DFT results

## Cd6SeTe5 in P1, I substituting for Se, 1 in 4
HSE06 results
remark: doubtful: it includes the strain energy of another functional's geometry
substitution energy E_sub: 1.26 eV

## MnFe2Pt8 in C2/m
PBEsol+DMFT results
max. long-lived d moment (PM state): 3.936 μB
maximum short-time (τ = 0) d-shell moment: 4.043 μB

## YScCu in P4/nmm
PET-OMAD-S (machine-learned potential) results
elastic stiffness c44: 25.47 GPa
Poisson's ratio from the Hill-averaged bulk and shear moduli: 0.329
longitudinal wave velocity of the polycrystalline aggregate: 4.429 km/s
transverse wave speed cT in a polycrystalline solid: 2.237 km/s
Debye temperature from elastic constants: 267.0 K

## (100)-oriented FrNaH2 surface in P4/nmm, no. 129, film 18.0 angstroms in thickness
MS-PBEl results
ionization potential (IP): 3.71 eV

## SnGe5Si2 in I-4, In substituting for Sn, 12.5% In
HSE06 results
remark: doubtful: the k-mesh, or the interpolation on it, may be too coarse
calculated widest band gap in the vicinity of the Fermi level: 0.719 eV

## Cu7Zn2 in P-62m, neutral Cu vacancy (12-fold site), 27-atom cell, Zn-rich
HSE06 results
remark: doubtful: it includes the strain energy of another functional's geometry
formation energy E_f: 0.59 eV

## HfTa7C8 in P2/m, no. 10, neutral missing Ta atom (site 2 of 5), 32-atom supercell
r2SCAN results
electronic density of states near the Fermi level (within about 0.4 eV): 0.258 states/eV per atom

## WMo3Se5Te3 in Pm, no. 6, neutral antisite W on the Te sublattice (site 3 of 3), vs. pure elements, 24 atoms/cell
rVV10 results
remark: doubtful
formation energy E_f: 4.65 eV